DFT results

- SnSi7 in P-43m: GGA-PBE enthalpy of formation 0.08 eV/atom
- HfGeSi₂O₈ in Pmmm: r²SCAN enthalpy of formation -2.69 eV/atom
- ZrWO₄ in P2/c: GGA-PBEsol (remark: doubtful: it includes the strain energy of another functional's geometry) enthalpy of formation -2.47 eV/atom
- MoTi₃Ge₄ in R3: GGA-PBE (remark: doubtful: it includes the strain energy of another functional's geometry) enthalpy of formation -0.37 eV/atom